DFT results

Calculations on TaGe2 on AlGaN2(0001) with r2SCAN with HSE06 band edges (remark: this method failed its lab check) yield an n-type Schottky barrier of 1.97 eV and a p-type Schottky barrier of 2.21 eV.
Calculations on a film of ZrSi2 on BeTe (001) with r2SCAN with HSE06 band edges (remark: this method failed a lab check: a barrier's change between two contacts on one III–V crystal; this method failed a lab check: a barrier's change between two nitrides or other such compounds on Si or Ge) yield an n-type Schottky barrier of 1.43 eV and a p-type Schottky barrier of 0.98 eV.
Calculations on Ccce AuSn4(110) on P63mc CdSe(10-10) with r2SCAN+rVV10 with HSE06 band edges (remark: this method failed a lab check: a barrier's change between two metals on one substrate) yield an n-type Schottky barrier of 0.17 eV and a p-type Schottky barrier of 1.29 eV.
With r2SCAN+rVV10 with HSE06 band edges, we obtain for HfSe2 (0001) (P-3m1) with a TiSe (10-10) (P6_3/mmc) overlayer (remark: this method failed a lab check: a barrier's change between two metals on one substrate) an n-type Schottky barrier of 0.21 eV and a p-type Schottky barrier of 0.78 eV.
Calculations on a film of NiAs2 on Si (111) with r2SCAN with HSE06 band edges (remark: this method failed its lab check) yield an n-type Schottky barrier of 0.65 eV and a p-type Schottky barrier of 0.47 eV.
With r2SCAN+rVV10 with HSE06 band edges, we obtain for SrCaSn (001) (Pnma) with an In (101) (I4/mmm) overlayer (remark: this method failed a lab check: a barrier's change between two metals on one substrate) an n-type Schottky barrier of 0.48 eV and a p-type Schottky barrier of 0.14 eV.
With r2SCAN+rVV10 with HSE06 band edges, we obtain for monolayer WSSe (S side down) contacted by Zr (0001) (remark: this method failed a lab check: a barrier's change between two contacts, against spectra) an n-type Schottky barrier of 0.695 eV and a p-type Schottky barrier of 1.235 eV.
With r2SCAN with HSE06 band edges, we obtain for VNi3 on c-BN(110) (remark: this method failed its lab check) an n-type Schottky barrier of 3.02 eV and a p-type Schottky barrier of 2.76 eV.
With r2SCAN+rVV10 with HSE06 band edges, we obtain for a Zn (0001)/quartz-type SiO2 (0001) stack an n-type Schottky barrier of 2.36 eV.
Calculations on monolayer ZrNCl contacted by Ag (110) with r2SCAN+rVV10 with HSE06 band edges (remark: this method failed a lab check: a barrier's change between two contacts, against spectra) yield an n-type Schottky barrier of 0.096 eV and a p-type Schottky barrier of 2.785 eV.
With r2SCAN+rVV10 with HSE06 band edges, we obtain for monolayer InSe contacted by Mo (100) (remark: the sheet didn't stay whole; this method failed a lab check: a barrier's change between two contacts, against spectra) an n-type Schottky barrier of 1.051 eV and a p-type Schottky barrier of 1.361 eV.
Calculations on YNi3 on 6H-SiC(000-1) with r2SCAN with HSE06 band edges (remark: this method failed its lab check) yield an n-type Schottky barrier of 0.81 eV and a p-type Schottky barrier of 2.10 eV.